Calculated properties

With r2SCAN+rVV10, we obtain for orthorhombic La5Sn2Se2 (space group Cmce, orthorhombic) a La 5d partial density of states at the Fermi level per eV per La atom of 0.92, a La 4f partial density of states at the Fermi level per eV per La atom of 0.093, a Sn 5s partial density of states at the Fermi level per eV per Sn atom of 0.011, a Sn 5p partial density of states at the Fermi level per eV per Sn atom of 0.15 and a Se 4p partial density of states at the Fermi level per eV per Se atom of 0.053.
Calculations on rhombohedral PdTi4Se8 (space group R-3m, rhombohedral) with r2SCAN (remark: metallic, and in good metals electrons carry most of the heat) yield a B/G of 4.13, a longitudinal speed of sound of 3.48 km/s, a transverse sound velocity of 1.49 km/s, a v_m of 1.68 km/s, a T_Debye of 178 K and a minimum lattice thermal conductivity of 0.46 W/(m K).
Calculations on Ta2FeNiSn2 (space group I-42d) with r2SCAN yield a NN Ta–Fe separation of 2.54 angstrom and a NN Ni–Sn separation of 2.56 angstrom.
Calculations on monoclinic HfVSi2O7 (space group C2, monoclinic) with r2SCAN+U yield a magnetization M of 0.00 Bohr magnetons per atom.